Crystal  Space group  Functional  Refraction index  n_max − n_min
P2Se2S  P1, triclinic  r2SCAN, of the electrons alone  2.575  0.787
HoCu3Cl6  R3, rhombohedral  r2SCAN, of the electrons alone, at long wavelengths  1.879  0.119
CsTaB2O6  Pmn21  r2SCAN, of the electrons alone, at long wavelengths  1.792  0.022
Tl2CdSnTe4  I-42m, tetragonal  r2SCAN, of the electrons alone  3.426  0.161
KNaTiO3  I4mm, tetragonal  r2SCAN, of the electrons alone, at long wavelengths  1.893  0.295
TaO2I  Cmcm, orthorhombic  r2SCAN, of the electrons alone, at long wavelengths  2.424  0.281
K2Pb2O3  R-3m, rhombohedral  r2SCAN, of the electrons alone, at long wavelengths  2.111  0.156
TlAuTe  P2_13, cubic  r2SCAN, of the electrons alone, at long wavelengths  4.240  0.000